c-C(CHC)CH(O)CCHCHCH/Ru(10-15); RPBE//rev-vdW-DF2 (remark: the same calculation in rev-vdW-DF2 missed its lab check); energy of formation from CH₄(g), H₂O(g) and H₂(g): 11.00 eV
SiO₂ layer on the 4H-SiC(11-20) surface, interstitial C (charge -2; 6.5 Å into the 4H-SiC from the interface; nearest its centre are C at 0.0 Å, C at 1.5 Å and Si at 1.7 Å) in a stack; PBEsol on HSE06 geometries (remark: atoms' shifts narrowly missed their lab check; one small model of the interface); defect-induced C 1s XPS binding energy shift in the initial-state approximation for the one atom of the lower-valued of 2 types located 2.7 Å from the center of the defect: -1.11 eV; defect-induced chemical shift of the carbon 1s binding energy (initial state, one atom, higher-valued of 2 environments at 2.7 Å from the defect centre): -1.04 eV; defect-induced Si 2p core-level binding-energy shift without final-state effects, for an individual atom 2.9 Å from the defect centre: -1.07 eV; defect-induced C 1s core-level binding-energy shift without final-state effects, for an individual atom 2.9 Å from the defect centre: -0.86 eV; defect-induced C 1s core-level binding-energy shift without final-state effects, for an individual atom 3.0 Å from the defect centre: -0.81 eV; defect-induced C 1s core-level binding-energy shift without final-state effects, for an individual atom 3.1 Å from the defect centre: -0.61 eV
a-InGaZnO (In:Ga:Zn = 2:1:1), In atom (neighbours O at 2.09, 2.14, 2.16, 2.17, 2.25 and 2.30 Å; nearest metal Zn at 2.91 Å; 4.92 Å from the defect) at an O vacancy (charge +1; the missing O was bonded to 2 In and 1 Ga; nearest metals In at 2.0 Å, In at 2.1 Å, Ga at 2.8 Å, Zn at 3.7 Å and Ga at 3.8 Å); LAK on r²SCAN geometries (remark: a learned potential made the glass; this form is never the stable one in HSE06); s contribution to the local spin moment in the PAW sphere: 0.001 electrons; spin-up minus spin-down p occupancy of the atom's PAW sphere: 0.000 electrons; d contribution to the atomic spin moment inside the PAW sphere: 0.000 electrons
Rh (space group Fm-3m, cubic), free-standing [110] nanowire (d = 0.44 nm), 3 atoms per repeat; r2SCAN; N_broken/N_bulk for bonds no longer than 3.23 Å in the ideal cut: 56 %; fraction of undercoordinated atoms in the ideal bulk-cut structure: 100 %
dissociative electron attachment to gas-phase SCl yielding Cl⁻ and S; CCSD(T)//ωB97X-D3(BJ) (remark: not checked against measurements); thermochemical threshold at 0 K: -0.72 eV
the reaction CH3O* → CH3* + O* on Al-terminated Al3Ti(110); r²SCAN+rVV10//rev-vdW-DF2 (remark: not checked against measurements); ΔE of reaction with adsorbates at infinite separation: -1.07 eV
slab model of the antipolar orthorhombic Pbca HfO₂ (001) surface (free-standing, 6 cation layers), indexed on a 10.0 × 5.2 × 5.0 Å cell, at -1.5% biaxial strain, bare; r²SCAN+rVV10 (remark: not checked against measurements); specific surface energy (mean of both faces, relative to the equally strained crystal): 2.26 J m-2; E_rel (ref. bulk m-phase, P21/c, at zero strain): 643.2 meV per cation; ΔE_bulk of the parent crystal at the same strain vs. the strain-free m-phase (P21/c): 48.8 meV per cation; magnitude of the vacuum-level step across the film: 0.00 eV
a-Si:H with 10 at.% H (H₁₂Si₁₀₈ model), reaction Si-Si + NH3 → Si-NH2 + H-Si of one molecule with one Si-Si bond, at one 2.37 Å bond picked as typical, with the attacked Si bonded to 4 Si, and the leaving Si to 4 Si at angles of 90°, 96° and 116° to the bond; PBE0-D3(BJ) on r²SCAN+rVV10 geometries (remark: not checked against measurements; a learned potential made the glass; other bonds change too; some cells of the glass have a lower form); energy of the pre-reaction complex relative to the gas-phase molecule and the bare glass: 1.71 eV
bare molybdenum(110), reaction MoOF4 → MoF4* + O*, 1.12 nm² cell, gas at 10 Pa; transition-state theory on rev-vdW-DF2//r²SCAN+rVV10 (remark: this method missed its lab check on sticking probabilities; a higher saddle may lie on the way; a lower path may exist; a structure isn't fully relaxed; with estimated vibrations); log10 of the net turnover frequency in s⁻¹ at 150 °C, neglecting competing reactions: 4.3; log10 of the net turnover frequency in s⁻¹ at 250 °C, neglecting competing reactions: 4.2; log10 of the net turnover frequency in s⁻¹ at 350 °C, neglecting competing reactions: 4.2; log10 of the net turnover frequency in s⁻¹ at 450 °C, neglecting competing reactions: 4.2
the aqueous cleavage of the Si-N bond of Si(CH3)2(NH2)-NHSiH3 (a cluster model of SiCN) by OH⁻, 3 further explicit waters, etchant at 1 mol/L, associative path; LC-ωPBE-D3(BJ)/SMD//B3LYP-D4 (remark: this method missed its lab check; the change with temperature is unreliable; ωB97M-V's Si-N barriers are far below those from measured etch rates); per-bond log10 TST rate (rate in s⁻¹) for 1 M etchant at T = 80 °C: -2.3
a-InGaZnO (In:Ga:Zn = 2:1:2), Ga atom (bonded to 4 O; 2.29 Å from the defect) at interstitial H (charge +1; as a hydroxyl; nearest metals Ga at 2.3 Å, Ga at 2.5 Å, Zn at 2.7 Å, Ga at 3.3 Å and In at 3.3 Å); LAK on r²SCAN geometries (remark: such values missed their lab check; a learned potential made the glass; includes a lasting rearrangement of the glass); ⁷¹Ga quadrupole coupling C_Q (eQV_zz/h): 20.7 MHz
pristine TiN(100), reaction Ru(EtCp)2 → C14H17Ru* + H* (by C-H scission, on the surface's metal atoms; Ru(EtCp)2 = bis(ethylcyclopentadienyl)ruthenium) at a full inhibitor layer of butylamine (bound by BuNH2 → C4H10N* + ½ H2; 5.6 per nm²), 1.78 nm² cell, gas at 10 Pa; transition-state theory on r²SCAN+rVV10 (remark: not checked against measurements; a higher saddle may lie on the way; from a constrained structure, not a true saddle; other bonds change too; with estimated vibrations); log10(k_−1/s⁻¹) for the reverse step at 250 °C: 9.3; base-10 logarithm of the reactive sticking coefficient, 250 °C: -26.4
the gas-phase dissociative ionization e⁻ + InCl(OtBu) → In(OtBu)⁺ + Cl + 2 e⁻; PBE0-D3(BJ)//ωB97X-D3(BJ) (remark: not checked against measurements); thermochemical threshold at 0 K: 10.14 eV
perovskite BaTiO3 with 6 Ca for Ba in 8 formula units, one quasi-random cell, stress-free, space group P42mc, pseudocubic axes a ≤ b ≤ c; r²SCAN+rVV10 (remark: this method missed its lab check; the perovskite cell's tilts and polarity may come from its cation order; the cell is polar, so this may be a frozen ferroelectric's response); soft-mode frequency (E ∥ a): 82 cm-1; soft-mode frequency ωs in the b direction: 82 cm-1; soft-mode frequency ωs in the c direction: 96 cm-1; soft-mode fraction of the ionic dielectric tensor component ε_ion,aa: 0.71; soft-mode dielectric strength normalised to the sum over all polar phonons (E ∥ b): 0.71; relative contribution of the soft mode to the lattice dielectric constant along c: 0.24
gas-phase reaction PdCl2(tmeda) → PdCl2 + tmeda, tmeda: tetramethylethylenediamine; PBE0-D3(BJ); length of the Pd-N bond to the dissociating ligand before dissociation: 2.107 Å; Σ(Wiberg-Mayer bond orders) to the leaving ligand: 0.65; net Bader charge on the leaving group in the reactant: 0.42 e; electronic dissociation energy to frozen fragments: 418 kJ mol⁻¹
polar o-phase (Pca21) Hf₀.₅Zr₀.₅O₂ (101) film with 5 layers of metal ions and vacuum on both sides, polar axis c, Hf and Zr in alternate planes, bare; PBEsol on r²SCAN+rVV10 geometries (remark: not checked against measurements; includes the effect of the field from its faces' net charge; it may have no barrier to the lower form; only metastable); surface excess energy per unit area relative to the parent crystal, averaged over both sides: 1.745 J m-2; ΔE vs. bulk monoclinic (P21/c): 856.7 meV per cation
bare copper(111), tricarbonyl(2,3-dimethylbutadiene)ruthenium adsorbed on a full inhibitor layer of ethanol (bound by EtOH → C2H5O* + ½ H2; 4.7 per nm²), less one molecule per cell,, 1.48 nm² cell; optB88-vdW//r²SCAN+rVV10 (remark: not checked against measurements); E_ads of the molecule (negative = bound): -0.83 eV
anatase TiO2 with 2 Ge for Ti in 8 formula units, one quasi-random cell, stress-free, space group C2/m, the ideal anatase cell's axes a ≤ b, single domain at 0 K and fixed strain; LDA (remark: the same calculation in r2SCAN+rVV10 missed its lab check); Tr(ε_static)/3: 28.7; εa(0): 31.4; b-axis static k value: 32.8; static relative permittivity along the c axis: 21.8
amorphous In-Ga-Zn oxide (In:Ga:Zn = 5:1:3), O atom (of those within 4 Å) whose 1s level changes most at an O vacancy holding two H (charge 0); LAK ΔSCF on r²SCAN geometries (remark: not checked against measurements; a learned potential made the glass; some sites include a lasting rearrangement of the glass); O 1s core-level shift (CLS) averaged over 4 sites and referenced to the mean O binding energy in the defect-free film: -0.12 eV; ΔBE(O 1s) relative to the O mean in the defect-free film (min of 4 sites): -0.96 eV; O 1s BE shift vs. the defect-free film's O mean (highest of 4 sites): 0.40 eV; O 1s binding energy shift scatter (1σ, 4 sites): 0.60 eV
a-InGaO (In:Ga = 1:1), O atom (neighbours Ga at 1.85 Å (which has 4 O), In at 2.04 Å (4 O), In at 2.14 Å (6 O); H at 2.26 Å; 2.26 Å from the defect) at interstitial H (charge -1; as H on metal; nearest metals Ga at 1.5 Å, In at 1.9 Å, In at 3.1 Å, Ga at 3.2 Å and Ga at 3.2 Å); HSE06 on r²SCAN geometries (remark: such values missed their lab check; a learned potential made the glass; usually not the lowest form at this charge); ¹⁷O QCC (C_Q): 3.55 MHz; EFG asymmetry parameter η: 0.87
alpha-quartz SiO₂, vacancy–arsenic defect pair (V_O–As_Si), net spin 0 μB at charge +1 and 1 μB at charge 0, in a metastable form at charge 0; HISS (remark: such values missed their lab check); Franck-Condon photoionization energy for electron release from charge 0: 6.21 eV; vertical photoluminescence energy for hole capture at charge 0: 2.77 eV
ZrAl3-type MgPd₃, r2SCAN structure; r2SCAN; average Fermi velocity: 4.98 ×10⁵ m/s
P42/mnm SnO₂ with [W_Sn] = 1.1×10²¹ cm⁻³ (4.17% of Sn sites), periodic array of neutral dopants, at the undoped r2SCAN lattice, no spin-orbit coupling; LAK on r²SCAN geometries (remark: not checked against measurements; dopant states pin the Fermi level, so the carrier count is an estimate); mean energy of the second-lowest majority-spin W d level in the conduction band (above the valence band edge): 3.73 eV; bottom of the second-lowest majority-spin W d level in the conduction band (above the valence band edge): 3.71 eV; top of the second-lowest majority-spin W d level in the conduction band (above the valence band edge): 3.79 eV; filling of the second-lowest majority-spin W d level in the conduction band: 0.0 %; share on W of the second-lowest majority-spin W d level in the conduction band: 72 %
the gas-phase dissociative ionization e⁻ + HfFCl → HfF⁺ + Cl + 2 e⁻; ωB97M-V//ωB97X-D3(BJ) (remark: not checked against measurements; spin-contaminated); thermochemical threshold at 0 K: 12.17 eV